Simulation summary

low-cristobalite SiO₂(101) carrying 4.9 single (Q³) SiOH groups per 100 Å², reaction O-Si(OMe)3* + H2O → O-Si(OH)(OMe)2* + MeOH (co-reactant's ligand exchange; following O-H* + Si(OMe)4 → O-Si(OMe)3* + MeOH; the grafted Si is bonded to one O of the surface), 1.63 nm² supercell by RPBE//r2SCAN+rVV10 (remark: not checked against measurements) => binding energy of the reactant to the surface (negative if bound) -0.38 eV, net energy change from isolated reactants to isolated products 0.00 eV, energy of reaction ΔEr at the most favourable site studied (reactants and products both separated) -0.06 eV, energy change on going from infinitely separated reactants to surface-bound products, before any desorb -0.02 eV, energy cost of releasing the product molecule from the surface into the gas phase 0.03 eV